Computed values

Q: What does HSE06 on r2SCAN geometries give for an O atom (bonded to 1 In and 2 Zn; 3.49 Å from the defect) at interstitial H (charge +1; as a hydroxyl; nearest metals In at 2.4 Å, In at 2.6 Å, Zn at 2.8 Å, Zn at 2.8 Å and Ga at 2.8 Å) in InGaZnO$_{4}$ quenched into the amorphous state at 270 K ps⁻¹ (remark: such values missed their lab check; a learned potential made the glass)?
A: The ¹⁷O C_Q is 2.58 MHz.